Computed values

## a-O-Hf (33.3 at.% Hf, balance O), Ir-for-Hf substitution (Ir_Hf), site-averaged
HSE results
remark: this method failed its lab check; a learned potential made the glass
trap level E_t − E_v (0/+): 1.74 eV
trap depth E_c − E_t (0/+): 3.88 eV
trap level E_t − E_v (-/0): 2.47 eV
trap depth E_c − E_t (-/0): 3.14 eV
trap level E_t − E_v (2-/-): 3.78 eV
trap depth E_c − E_t (2-/-): 1.84 eV

## a-O-Hf-Si (16.7 at.% Hf and 16.7 at.% Si, balance O), S-for-Hf substitution (S_Hf), site-averaged
HSE results
remark: this method failed its lab check; a learned potential made the glass
trap level E_t − E_v (0/2+): 2.21 eV
trap depth E_c − E_t (0/2+): 3.73 eV